Computed values

[DFT-PBEsol] CoAgAl2 intermetallic (space group P4/mmm, no. 123), (110) slab, 6.1 Å film: surface energy = 1.7 J/m2
[WC] PbSnTe2 (space group R-3m), (11-20) surface, 8.9 Å film (remark: doubtful: it includes the strain energy of another functional's geometry): surface energy = 0.3 J/m2
[DFT-PBEsol] (11-20)-oriented ordered Ge0.5Si2.5C surface (space group R3m, no. 160), 4.9 Å film: surface energy = 1.1 J/m2
[DFT (LDA)] (0001)-oriented alpha-quartz germanium(IV) oxide surface, 7.7 Å film (remark: doubtful: it includes the strain energy of another functional's geometry): surface energy = 0.8 J/m2
[DFT-r2SCAN] (11-20)-oriented anti-CdI2-type CTa2 surface, 7.7 Å film (remark: doubtful: it includes the strain energy of another functional's geometry): surface energy = 3.7 J/m2
[DFT-PBE] (111)-oriented L12 MnPt3 surface (space group Pm-3m, no. 221), 4.5 Å film (remark: doubtful: it includes the strain energy of another functional's geometry): surface energy = 1.6 J/m2
[SevenNet-l3i5 (machine-learned potential)] rock-salt YAs (space group Fm-3m), (001) surface, 11.5 Å film: surface energy = 0.6 J/m2
[PBE+D3(BJ)] (010)-oriented ordered Ge0.5Si0.5O2 surface (space group Cmmm, no. 65), 6.1 Å film (remark: doubtful: it includes the strain energy of another functional's geometry): surface energy = 1.1 J/m2
[PET-OMAD-S (machine-learned potential)] (110)-oriented Hf3CN2 surface (space group I4/mmm, no. 139), 9.2 Å film: surface energy = 1.6 J/m2
[LAK] BiAsO4 (bismuth orthoarsenate) (space group I4_1/a, no. 88), (001) slab, 5.8 Å film (remark: doubtful: it includes the strain energy of another functional's geometry): surface energy = 0.6 J/m2
[DFT-r2SCAN] NbNiAl2 (space group I-4m2), (100) surface, 7.5 Å film (remark: doubtful: it includes the strain energy of another functional's geometry): surface energy = 1.9 J/m2
[DFT-PBE] W3Mo4 (space group C2/m), (001) surface, 5.2 Å film: surface energy = 3.2 J/m2